tetragonal TaSiC2 in P-4m2, constrained to the TiSiC2 lattice by HSE06 hybrid DFT → density of states within about 0.2 eV of the Fermi energy 0.398 states/eV per atom, mean carrier speed at the Fermi energy 4.997 10⁵ m/s
tetragonal Ta5Co4Mo in P4/mmm by PET-OMat-S (machine-learned potential) → single-crystal elastic constant C44 66.95 GPa, Voigt-Reuss-Hill Poisson ratio ν_VRH 0.356, polycrystalline longitudinal sound velocity 4.596 km/s, transverse acoustic velocity v_T in polycrystalline form 2.175 km/s, Debye characteristic temperature from elastic data 295.2 K
rhombohedral molybdenum triboride in R-3m by HSE06 hybrid DFT → average volume per atom 9 Å^3/atom
orthorhombic arsenic(II) sulfide in Cmc2_1 by DFT-LDA → density of states within about 0.4 eV of the Fermi energy 0.431 states/eV per atom
monoclinic Cd3Hg2Se3TeS in Cm by HSE06 hybrid DFT → calculated direct gap E_g,dir 0.698 eV
rhombohedral CdGaSbS in R3m by r2SCAN meta-GGA → calculated energy band gap 0.5 eV
YPd5S in P4/mmm by HSEsol → calculated energy band gap 0.0 eV
La3Te4 in I-43d, -2% uniaxial strain along [110] by HSE06 hybrid DFT → density of states within about 0.4 eV of the Fermi energy 0.616 states/eV per atom
tetragonal VAu in P4/mmm by optPBE-vdW (remark: not the ground state; doubtful) → wavenumber of the lowest-lying optical phonon at the Brillouin zone centre (negative if imaginary) 147.9 1/cm
cubic NiZn in Pm-3m, constrained to the NiNb lattice by DFT-LDA → magnetic moment per atom 0.0 μB/atom
La3Ni4Ga2 in C2/m, +1.6% biaxial strain in the (100) plane by r2SCAN meta-GGA → density of states within about 0.2 eV of the Fermi energy 0.738 states/eV per atom, total energy per atom referenced to zero strain 2.539 meV per atom, average in-plane stress (tensile positive) 1.492 GPa
triclinic NaInAs in P1, constrained to the NaInSb lattice by DFT (PBEsol) → calculated energy band gap 0.0 eV